First-principles data

compound & symmetry & system & theory & remark & result \\
\hline
Ti3Se4(010) & C2/m, #12 & 5.2 Å thin film & optB88-vdW & doubtful: it includes the strain energy of another functional's geometry & surface formation energy 0.8 J m⁻² \\
Ca8Bi3AsO2 & Amm2, #38 & - & r2SCAN meta-GGA & - & atomic volume 26 Å³/atom \\
Co2RuNiCu3 & Fmm2, #42 & - & r2SCAN meta-GGA & - & total magnetic moment per atom 0.6 μB/atom \\
Ta3VW2 & P4/mmm, #123 & - & PBEsol+DMFT & - & largest persistent d-electron local moment in the paramagnet 0.572 μB; max. instantaneous d moment 1.942 μB; m*/m_band 1.201 \\
WIr2Al & - & (110) surface slab, thickness ≈ 10 Å, Cu substituted for the outermost Al & HSE06 hybrid DFT & - & calculated band-gap energy 0.0 eV \\
SrAuAs & I41md & (110) surface, 7.7 Å film & DFT (PBEsol) & - & surface formation energy 0.7 J m⁻² \\
ordered In0.25Ga0.75Se0.875S0.125 & P3m1, #156 & As_Se (site 3 of 7), on 1 of 21 sublattice sites & DD-PBE0 & doubtful & total spin magnetic moment of the cell 1 μB \\
GeCu2O4 & C2/c, #15 & F_O, on 1 of 16 sublattice sites & SevenNet-0+D3(BJ) (machine-learned potential) & - & energy of substitution -0.9 eV \\